Computed values

formula & symmetry & system & theory & remark & result & expt. \\
\hline
Sr2Nb2O7 & Cmc21 & - & HSE06 & - & calculated smallest direct gap 4.421 eV & band gap 3.9 eV (layered perovskite) \\
NaKH₄N₂ & Pm & - & PET-OMAD-S (machine-learned potential) & - & volume 12 Å³/atom & - \\
ScYF₆ & Fm-3m & - & PBEsol & - & static dielectric constant 7 & - \\
Y6AlCr2N3 & C2/m & - & PET-OMat-S (machine-learned potential) & not the ground state & volume 20 Å³/atom & - \\
L12 Pd₃Ti & - & - & optB86b-vdW & - & calculated band gap 0.0 eV & - \\
Mo₄S₂Se₅Te & P3m1 & - & rVV10 & without LO-TO splitting & highest zone-center phonon frequency 347 cm-1 & - \\
In₃CuAs₂S₂ & P-4m2 & - & HSE12s & - & bulk modulus 62 GPa & - \\
SC16 gallium(III) arsenide & Pa-3 & under biaxial strain of +2.25% in the (111) plane & LAK & - & calculated band gap 0.0 eV & unstrained GaAs (cubic, F-43m): band gap 1.42 eV (direct) \\
Co₂GdSi₂ & I4/mmm & - & PBEsol & - & volume 14 Å³/atom & - \\
SrZnAg & P-6m2 & on the lattice of SrAuAg & r2SCAN & - & mean distance to the nearest neighbour 2.954 Å; mean distance from the Zn site to its 3 nearest neighbours 2.735 Å & - \\
InSc₂F₇ & Cmmm & - & LDA & - & calculated band gap 3.5 eV & - \\
L12 Pt₃Co & - & under biaxial strain of +1.5% in the (001) plane & r2SCAN & - & density 18.22 g/cm³; mean distance to the nearest neighbour 2.735 Å; shortest distance from Co to its first shell of neighbours 2.735 Å; longest distance from Co to its first shell of neighbours 2.778 Å; strain normal to the (001) plane -1.696 % & - \\
Sn3GeTe4 & Pm-3m & - & SCAN+rVV10 & - & volume 30 Å³/atom & - \\
HfB (hafnium monoboride) & Cmcm & - & WC & - & calculated band gap 0.0 eV & HfB (cubic, Fm-3m): band gap 0 eV (a metal, no gap) \\
Hg₂GeTe₄ & I-42m & - & rev-vdW-DF2 & - & lowest optical phonon at the zone centre (negative if imaginary) 34.74 cm⁻¹ & - \\
MoGeSi & C2/c & - & HISS & - & density of states within about 0.2 eV of the Fermi level 0.123 states/eV per atom & - \\